## [Au(NO₃)(OH)(H₂O)₂]+ in water, square planar, singlet, ligand bound by 1 O; ligand, in any protonation state: nitrate
B3LYP-D4/C-PCM with no outer waters results
bond length from Au to the ligand's O: 1.991 Å
bond length from Au to hydroxide: 1.943 Å
shortest bond length from Au to water: 2.046 Å
longest bond length from Au to water: 2.083 Å